DFT results

We ran r²SCAN+rVV10 on a surface Ga atom (bonded to 4 O, and to Cl of the adsorbate; 1.0 Å below the adsorbate-free surface's top heavy atom) beside the adsorbed product of the step O-H* + TiCl4 → O-TiCl3* + HCl on a-InGaZnO₄ (6.9 OH/nm²) (coverage 0.86 × 10¹⁴ cm⁻²) (remark: one small patch, and a learned potential made the glass; the surface is metastable, as it has a lower form; the product may have lower forms) and found that its length of the shortest gallium–oxygen bond is 1.86 angstrom, its Ga-O bond length (max) is 1.94 angstrom and its Ga–Cl bond length to the adsorbate is 2.40 angstrom.